Calculated properties

Within r2SCAN+rVV10, GdRh3B2 [P6/mmm] is found to have a formation energy of -0.75 eV atom⁻¹.
La5PSe4 [R-3m] was studied in r2SCAN+rVV10, where its formation energy equals -2.21 eV atom⁻¹.
Ca2Pd6Sb [R-3m] (no spin) was studied in DFT (r2SCAN), where its formation energy equals -0.68 eV atom⁻¹.
AcMg4Ga2 [Cmmm] was studied in DFT (r2SCAN), where its formation energy equals -0.35 eV atom⁻¹.
Within DFT (r2SCAN), Ti5Al2CN2 [R3m] is found to have a formation energy of -1.24 eV atom⁻¹.
Within r2SCAN+rVV10, silver tricyanomethanide [Ima2] is found to have a formation energy of 0.51 eV atom⁻¹.
Within r2SCAN+D4, tungsten dichloride dioxide [Pmc21] is found to have a formation energy of -1.80 eV atom⁻¹. In the lab, WO2Cl2 (phase not stated) shows a formation enthalpy of -780 kJ/mol (298 K).
Zn2Mn3O8 [P63mc] was studied in DFT (r2SCAN), where its formation energy equals -1.91 eV atom⁻¹.